{"formula": "InWO2", "sg": "C2/m", "xc": "r2SCAN+U", "ρλ along the worst axis [×10⁻¹⁶ Ω m²]": 95.8}
{"formula": "Zn₃AuNi₂ZrHf₂", "sg": "Amm2, No. 38", "xc": "r2SCAN", "ρλ along the worst axis [×10⁻¹⁶ Ω m²]": 32.4}
{"formula": "Sc2Co3Pt", "sg": "R-3m", "xc": "r2SCAN", "ρλ along the worst axis [×10⁻¹⁶ Ω m²]": 22.0, "spin polarization of the current [%]": 41}
{"formula": "ZnAu₆Hf", "sg": "C2/m, No. 12", "xc": "r2SCAN", "ρλ along the worst axis [×10⁻¹⁶ Ω m²]": 27.0}
{"formula": "InCu₂Mg", "sg": "P6₃/mmc, No. 194", "xc": "r2SCAN", "ρλ along the worst axis [×10⁻¹⁶ Ω m²]": 16.3}
{"formula": "BaRhO3", "sg": "P63/mmc", "xc": "r2SCAN", "ρλ along the worst axis [×10⁻¹⁶ Ω m²]": 114, "spin polarization of the current [%]": -24}
{"formula": "Mn₂ThGe₂", "sg": "I4/mmm, No. 139", "xc": "r2SCAN", "ρλ along the worst axis [×10⁻¹⁶ Ω m²]": 49.1}
{"formula": "GaZn₂Sr₈", "sg": "C2/m, No. 12", "xc": "r2SCAN", "ρλ along the worst axis [×10⁻¹⁶ Ω m²]": 67.1, "spin polarization of the current [%]": -92}
{"formula": "AlLa₅S₄", "sg": "I4/m, No. 87", "xc": "r2SCAN+rVV10", "ρλ along the worst axis [×10⁻¹⁶ Ω m²]": 33.0}
{"formula": "Ru₂Ta", "sg": "Cmmm, No. 65", "xc": "r2SCAN", "ρλ along the worst axis [×10⁻¹⁶ Ω m²]": 12.4}
{"formula": "Ti₂GeN", "sg": "P6₃/mmc, No. 194", "xc": "r2SCAN", "ρλ along the worst axis [×10⁻¹⁶ Ω m²]": 19.8}
{"formula": "Ga₂RhSc₂", "sg": "P4/mbm, No. 127", "xc": "r2SCAN", "ρλ along the worst axis [×10⁻¹⁶ Ω m²]": 45.5}
{"formula": "Bi₆IrRh", "sg": "P1̄, No. 2", "xc": "r2SCAN+rVV10", "ρλ along the worst axis [×10⁻¹⁶ Ω m²]": 32.5}
{"formula": "Pd5Ga3", "sg": "Cmmm", "xc": "r2SCAN", "ρλ along the worst axis [×10⁻¹⁶ Ω m²]": 16.5}
{"formula": "Au₃Ni₂La", "sg": "P6/mmm, No. 191", "xc": "r2SCAN", "ρλ along the worst axis [×10⁻¹⁶ Ω m²]": 26.9}
{"formula": "Ta3Ni4", "sg": "I4/mmm", "xc": "r2SCAN", "ρλ along the worst axis [×10⁻¹⁶ Ω m²]": 27.2}
{"formula": "Al₃RuHf₃Si₂", "sg": "P6̄2m, No. 189", "xc": "r2SCAN", "ρλ along the worst axis [×10⁻¹⁶ Ω m²]": 24.1, "spin polarization of the current [%]": -3}
{"formula": "ZnPtNb", "sg": "P6₃/mmc, No. 194", "xc": "r2SCAN", "ρλ along the worst axis [×10⁻¹⁶ Ω m²]": 19.5}
{"formula": "Pd₂HfSc", "sg": "P4/mmm, No. 123", "xc": "r2SCAN", "ρλ along the worst axis [×10⁻¹⁶ Ω m²]": 7.83}
{"formula": "RhRuYSi₂", "sg": "I4̄m2, No. 119", "xc": "r2SCAN", "ρλ along the worst axis [×10⁻¹⁶ Ω m²]": 18.5}
{"formula": "Sn₃Rh₂MgCa₂", "sg": "Cm, No. 8", "xc": "r2SCAN", "ρλ along the worst axis [×10⁻¹⁶ Ω m²]": 26.4}
{"formula": "Ni₄HfSc₂Ge₂Si₂", "sg": "Immm, No. 71", "xc": "r2SCAN", "ρλ along the worst axis [×10⁻¹⁶ Ω m²]": 27.6}
{"formula": "Ni₄ZrHf₂As₄", "sg": "Pm, No. 6", "xc": "r2SCAN", "ρλ along the worst axis [×10⁻¹⁶ Ω m²]": 188}
{"formula": "Tc₂Ba₃LiO₉", "sg": "P3̄m1, No. 164", "xc": "r2SCAN", "ρλ along the worst axis [×10⁻¹⁶ Ω m²]": 81.6}
{"formula": "RhGa2Al", "sg": "Cmcm", "xc": "r2SCAN", "ρλ along the worst axis [×10⁻¹⁶ Ω m²]": 20.3}
{"formula": "Al₃FeY₂", "sg": "P6₃/mmc, No. 194", "xc": "r2SCAN", "ρλ along the worst axis [×10⁻¹⁶ Ω m²]": 32.5}
{"formula": "Y3RhB7", "sg": "Cmcm", "xc": "r2SCAN", "ρλ along the worst axis [×10⁻¹⁶ Ω m²]": 47.7}
{"formula": "Y₈SbAs₃Te₄", "sg": "R3̄m, No. 166", "xc": "r2SCAN+rVV10", "ρλ along the worst axis [×10⁻¹⁶ Ω m²]": 37.9}
{"formula": "Nb7Ga3", "sg": "C2/m", "xc": "r2SCAN", "ρλ along the worst axis [×10⁻¹⁶ Ω m²]": 22.9}
{"formula": "In₂Pd₂Mg₃", "sg": "R3̄m, No. 166", "xc": "r2SCAN", "ρλ along the worst axis [×10⁻¹⁶ Ω m²]": 36.9}
{"formula": "AlVHf", "sg": "Imma, No. 74", "xc": "r2SCAN", "ρλ along the worst axis [×10⁻¹⁶ Ω m²]": 37.4}
{"formula": "Zn₂Ir₂V", "sg": "Cmmm, No. 65", "xc": "r2SCAN", "ρλ along the worst axis [×10⁻¹⁶ Ω m²]": 13.3}